{"formula": "regular Si–Si pair bond in the near-interface region of Si₄O₅N₂ on Si(001)", "case": "1.0 Å into the Si from interface 1, total charge 0, reaction: Si-Si + NH3 → Si-NH2 + H-Si", "xc": "r²SCAN", "remark": "one path at one site in one model; not checked against measurements", "activation barrier in the forward direction [eV]": 2.36, "E_a,rev [eV]": 1.64, "ΔE_rxn [eV]": 0.71}
{"formula": "near-interface O vacancy in SiO₂/GaN(11̄00)", "case": "0.7 Å into the amorphous SiO2 from interface 1, total charge +1, reaction: H in the O vacancy → the vacancy + H on a nearby anion", "xc": "r²SCAN", "remark": "one path at one site in one model; not checked against measurements", "activation barrier in the forward direction [eV]": 1.43, "E_a,rev [eV]": 0.34, "ΔE_rxn [eV]": 1.09}
{"formula": "undercoordinated C atom with three Si neighbours near the interface of 4H-SiC/SiO₂ on the polar faces of the 4H-SiC", "case": "0.8 Å into the 4H-SiC from interface 2, the C face, (000-1), of 4H-SiC against SiO2, total charge 0, reaction: C• + H2 → C-H + H", "xc": "LC-ωPBE", "remark": "one path at one site in one model; the H2 is bound to the site; the released atom ends up bonded, not free; a doubtful saddle; no saddle lies above both ends; the same calculation in HSE06 missed its lab check", "activation barrier in the forward direction [eV]": 0.00, "E_a,rev [eV]": 1.13}
{"formula": "threefold-coordinated C atom with one dangling bond and three Si neighbours, near the interface between Al₂O₃ and 4H-SiC(0001)", "case": "1.0 Å into the 4H-SiC from interface 2, the C face, (000-1), of 4H-SiC against Al2O3, total charge 0, reaction: among the atoms of C• + H2, a step that breaks C-H and Al-H and forms C-H, Al-H and Al-H", "xc": "HSE", "remark": "one path at one site in one model; a more direct path may be much lower; the dangling bond's spin starts on another atom; an end point may not be fully relaxed; more than one step, with one saddle converged; the path dips below its start; this method missed its lab check", "activation barrier in the forward direction [eV]": 0.22}
{"formula": "a-Al₂O₃/a-InGaZn₄O₇ interface with a nearby oxygen vacancy", "case": "2.6 Å into the amorphous InGaZn4O7 from interface 2, total charge +2, reaction: H in the O vacancy + H on a nearby anion → the vacancy + H2", "xc": "r²SCAN", "remark": "one path at one site in one model; the reactants have a lower arrangement; not checked against measurements", "activation barrier in the forward direction [eV]": 0.38, "ΔE_rxn [eV]": -0.05}
{"formula": "normal O site near the interface of an amorphous HfO₂ film on amorphous In₂O₃", "case": "2.0 Å into the amorphous HfO2 from interface 1, total charge +1, reaction: O-H → H on another O, sought towards the channel's middle", "xc": "HISS", "remark": "one path at one site in one model; an end point may not be fully relaxed; not checked against measurements", "activation barrier in the forward direction [eV]": 0.38, "E_a,rev [eV]": 1.56, "ΔE_rxn [eV]": -1.18}
{"formula": "a Ga dangling bond (backed by two As and one O) near the interface of Al2O3 on Ga-terminated GaAs(001)", "case": "0.8 Å into the GaAs from interface 1, the upper cation-terminated (001) face of GaAs against Al2O3, total charge 0, reaction: Ga-H → bare Ga + H in a nearby bond", "xc": "HISS", "remark": "one path at one site in one model; the bonds that change differ from those named; a higher saddle may be missing; more than one step, with one saddle converged; not checked against measurements", "activation barrier in the forward direction [eV]": 2.30, "E_a,rev [eV]": 0.72}
{"formula": "regular Hf-O bond near the interface of amorphous HfO2 on monolayer MoS2", "case": "2.1 Å into the amorphous HfO2 from interface 1, total charge 0, reaction: Hf-O + H2 → Hf-H + H-O", "xc": "r2SCAN+rVV10", "remark": "one path at one site in one model; not checked against measurements", "activation barrier in the forward direction [eV]": 0.60, "E_a,rev [eV]": 0.16, "ΔE_rxn [eV]": 0.43}
{"formula": "an O vacancy near the interface of amorphous HfO2 on amorphous In3GaZn2O8", "case": "6.4 Å into the amorphous In3GaZn2O8 from interface 1, total charge +2, reaction: H in the O vacancy + H on a nearby anion → the vacancy + H2", "xc": "HSE", "remark": "one path at one site in one model; the reactants have a lower arrangement; not checked against measurements", "activation barrier in the forward direction [eV]": 1.31, "ΔE_rxn [eV]": 0.53}
{"formula": "O dangling bond (backed by one Si) near the interface of SiO2 on Si0.75Ge0.25(001) strained to Si", "case": "5.3 Å into the amorphous SiO2 from interface 1, total charge 0, reaction: O-H + H′2 → O-H′ + HH′", "xc": "RPBE", "remark": "one path at one site in one model; the reactants have a lower arrangement; the same calculation in HSE06 missed its lab check", "activation barrier in the forward direction [eV]": 2.60}
{"formula": "regular In-O bonding site near the all-amorphous interface of Al₂O₃ on In₃GaZn₂O₈", "case": "3.3 Å into the amorphous In3GaZn2O8 from interface 2, total charge 0, reaction: among the atoms of In-O + HF, a step that breaks Zn-O and O-H and forms Zn-O, Zn-O and O-H", "xc": "HSE", "remark": "one path at one site in one model; a more direct path may be much lower; not checked against measurements", "activation barrier in the forward direction [eV]": 1.07, "E_a,rev [eV]": 1.36}
{"formula": "Si dangling bond (backed by three N) near the interface of SiO2 on Si3N4", "case": "2.0 Å into the amorphous Si3N4 from interface 1, total charge 0, reaction: Si-H → bare Si + H on a nearby anion", "xc": "HISS", "remark": "one path at one site in one model; not checked against measurements", "activation barrier in the forward direction [eV]": 3.64}